Simulation summary

cubic YMg (100)/cubic MnS (100) | r2SCAN+rVV10 with HSE06 band edges (remark: this method failed a lab check: a barrier's change between two metals on one substrate) | E_c − E_F at the interface: 1.01 eV | E_F − E_v at the interface: 1.81 eV
cubic MgAl2O4 (110) with a cubic GaAs (110) overlayer | r2SCAN+rVV10 | work of separation (WoS): 1.13 J m-2 | minimum distance across the interface d_min: 1.94 angstrom | interface dipole (ID): 1.25 eV
hexagonal Zr (0001)/tetragonal Cu2WS4 (001) | r2SCAN+rVV10 with HSE06 band edges (remark: this method failed a lab check: a barrier's change between two metals on one substrate) | E_c − E_F at the interface: 0.82 eV | E_F − E_v at the interface: 1.48 eV
largely disordered Ni3Tl in contact with a-HfO2, with 2 O/nm² at the interface | r²SCAN (remark: a learned potential made the glass; this method failed its lab check) | metal gate effective work function: 4.773 eV